First-principles data

* rock salt scandium antimonide (space group Fm-3m, no. 225), under uniaxial strain of +2% in the [001] direction: SevenNet-0 (machine-learned potential) E_strain 2.524 meV/atom, σ_uniaxial (tensile > 0) 1.534 GPa
* Ba4HfO12Ti2Zr (space group Amm2, no. 38), (100) biaxial strain, ε = -2%: PET-OMat-S (machine-learned potential) E_strain 9.692 meV/atom, avg. in-plane stress (+ = tension) -5.748 GPa
* LiHS (space group Pmc21), -2% uniaxial strain along [010]: MACE-MPA-0 (machine-learned potential) E_strain 0.714 meV/atom, σ_uniaxial (tensile > 0) -0.726 GPa
* AlTaO4 (space group Cmc21), +1.5% biaxial strain in the (001) plane: GGA-PBEsol E_strain 5.141 meV/atom, avg. in-plane stress (+ = tension) 4.618 GPa
* Mg2STe (space group P3m1), +1% biaxial strain in the (11-20) plane: GGA-PBE E_strain 1.137 meV/atom, avg. in-plane stress (+ = tension) 0.609 GPa
* CuAu-ordered GaSb0.5As0.5 (space group P-4m2, no. 115), +2.25% shear deformation between [110] and [001]: LDA E_strain 1.776 meV/atom, τ 1.011 GPa
* InAlGa2S6 (space group Cm), -1.5% uniaxial strain along [010]: GGA-PBEsol E_strain 1.681 meV/atom, σ_uniaxial (tensile > 0) -1.710 GPa
* FeNiP (space group Pm, no. 6), (010) biaxial strain, ε = +2%: GGA-PBE (remark: doubtful) E_strain 7.846 meV/atom
* CuNaO (space group I4/mmm, no. 139), (001) biaxial strain, ε = -3.6%: RPBE E_strain 15.29 meV/atom, avg. in-plane stress (+ = tension) -4.404 GPa
* greenockite (cadmium sulfide), (0001)-plane biaxial strain: -2.4%, cell clamped out of plane: LDA E_strain 13.11 meV/atom, avg. in-plane stress (+ = tension) -3.748 GPa
* calcium iridate (space group Cmcm, no. 63), (001)-plane biaxial strain: +1%, cell clamped out of plane: PET-OMat-S (machine-learned potential) E_strain 2.817 meV/atom, avg. in-plane stress (+ = tension) 3.765 GPa
* Au2CuSn3 (space group Cmc21, no. 36), (001) biaxial strain, ε = -1%: GGA-PBE (remark: doubtful) E_strain 2.160 meV/atom
* ScInO3 (space group R32), -4.5% biaxial strain in the (0001) plane: GGA-PBEsol E_strain 53.26 meV/atom, avg. in-plane stress (+ = tension) -15.62 GPa
* ZrSiS (space group P4/nmm), -0.8% biaxial strain in the (110) plane: PET-MAD-S 1.6 (machine-learned potential) E_strain 2.038 meV/atom, avg. in-plane stress (+ = tension) -2.363 GPa
* AuGaSeTe (space group R3m, no. 160), (0001) biaxial strain, ε = +0.5%: SevenNet-0 (machine-learned potential) E_strain 0.380 meV/atom, avg. in-plane stress (+ = tension) 0.429 GPa
* Mn3Sn (space group P63/mmc), +0.8% biaxial strain in the (0001) plane: PET-OMat-S (machine-learned potential) E_strain 1.540 meV/atom, avg. in-plane stress (+ = tension) 2.268 GPa
* AlGa5N6 (space group R3, no. 146), (0001) biaxial strain, ε = -0.8%: GFN1-xTB (tight binding) E_strain 1.102 meV/atom, avg. in-plane stress (+ = tension) -1.739 GPa
* Al2NiRu (space group P4/mmm, no. 123), +3% shear deformation between [100] and [001]: MACE-MPA-0 (machine-learned potential) E_strain 3.651 meV/atom, τ 3.021 GPa
* HfZrO4 (space group Pban), +1% biaxial strain in the (100) plane: PET-OMAD-S (machine-learned potential) E_strain 2.697 meV/atom, avg. in-plane stress (+ = tension) 3.842 GPa
* zinc blende Si0.5Ge0.5, (001) biaxial strain, ε = -1.5%: SevenNet-0 (machine-learned potential) E_strain 3.497 meV/atom, avg. in-plane stress (+ = tension) -1.720 GPa
* NbO10TaV2 (space group Amm2, no. 38), (001) biaxial strain, ε = +1%: SevenNet-l3i5+D3(BJ) (machine-learned potential) E_strain 1.549 meV/atom, avg. in-plane stress (+ = tension) 1.544 GPa
* SnGeSi (space group Pmm2), +1.5% uniaxial strain along [001]: GFN1-xTB (tight binding) E_strain 0.983 meV/atom, σ_uniaxial (tensile > 0) 0.696 GPa
* ordered Ta0.6Nb0.4Ru (space group P4/mmm, no. 123), (110)-plane biaxial strain: -3%, cell clamped out of plane: GGA-PBEsol (remark: doubtful) E_strain 54.08 meV/atom
* KCuVN2 (space group P-4m2), +1% uniaxial strain along [110]: SevenNet-0 (machine-learned potential) E_strain 0.610 meV/atom, σ_uniaxial (tensile > 0) 1.289 GPa
* h-MgO (space group P63/mmc), +2.25% uniaxial strain along [0001], other dimensions held: LDA E_strain 4.406 meV/atom, σ_uniaxial (tensile > 0) 5.628 GPa
* Ge3Si3N8 (space group P-6), +1% uniaxial strain along [0001]: PET-OMat-S (machine-learned potential) E_strain 1.457 meV/atom, σ_uniaxial (tensile > 0) 4.016 GPa
* AgAuCd2Bi2 (space group R3m), +0.5% biaxial strain in the (0001) plane: SevenNet-l3i5 (machine-learned potential) E_strain 0.128 meV/atom, avg. in-plane stress (+ = tension) 0.156 GPa
* ordered Hf0.25Ti0.75O2 (space group C2/m, no. 12), under uniaxial strain of +3% in the [010] direction: PET-MAD-S 1.6 (machine-learned potential) E_strain 10.66 meV/atom, σ_uniaxial (tensile > 0) 10.30 GPa
* Ge2N4Si (space group P21/m, no. 11), (001) biaxial strain, ε = +0.5%: LDA E_strain 0.695 meV/atom, avg. in-plane stress (+ = tension) 1.991 GPa
* wurtzite gallium arsenide, (0001) biaxial strain, ε = +2.4%: GFN1-xTB (tight binding) E_strain 10.11 meV/atom, avg. in-plane stress (+ = tension) 2.689 GPa
* Co6TaW (space group P-6m2, no. 187), uniaxial ε_[11-20] = +2.4%, ε⊥ = 0: PET-MAD-S 1.6 (machine-learned potential) E_strain 8.485 meV/atom, σ_uniaxial (tensile > 0) 9.615 GPa
* Al2GaInO6 (space group R3, no. 146), under uniaxial strain of +1.6% in the [0001] direction: GGA-PBE E_strain 2.178 meV/atom, σ_uniaxial (tensile > 0) 4.408 GPa